PET-OMAD-S (machine-learned potential) run on hcp Cu (P63/mmc), at 3 GPa (remark: without LO-TO splitting) finished: highest Γ-point phonon frequency = 267 cm-1
PBEsol run on hcp Os, [11-20] axis strained uniaxially by +1% (remark: without LO-TO splitting) finished: highest Γ-point phonon frequency = 222 cm-1
PET-OMat-S (machine-learned potential) run on Hg5S4Te (I-4m2) (remark: without LO-TO splitting) finished: highest Γ-point phonon frequency = 239 cm-1
PET-MAD-S 1.6 (machine-learned potential) run on Cd6S2SeTe3 (Cm) (remark: without LO-TO splitting) finished: highest Γ-point phonon frequency = 264 cm-1
LDA run on AlSn (P-6m2), [0001] axis strained uniaxially by -4.5% (remark: without LO-TO splitting) finished: highest Γ-point phonon frequency = 244 cm-1
PET-OMAD-S (machine-learned potential) run on BaAlSi (P-6m2) (remark: without LO-TO splitting) finished: highest Γ-point phonon frequency = 404 cm-1
PBEsol run on AlGaO3 (R3c) (remark: without LO-TO splitting) finished: highest Γ-point phonon frequency = 702 cm-1
PBE run on CdHgS2 (P4/mmm) (remark: without LO-TO splitting) finished: highest Γ-point phonon frequency = 237 cm-1
PET-OMat-S (machine-learned potential) run on Ag2CdPb (F-43m) (remark: without LO-TO splitting) finished: highest Γ-point phonon frequency = 94 cm-1
GFN1-xTB (tight binding) run on In2PAs (P-4m2) (remark: without LO-TO splitting) finished: highest Γ-point phonon frequency = 327 cm-1
PBEsol run on Si5Sn (R32) (remark: without LO-TO splitting) finished: highest Γ-point phonon frequency = 310 cm-1
LDA run on CsCl-type CsAu (remark: without LO-TO splitting) finished: highest Γ-point phonon frequency = 68 cm-1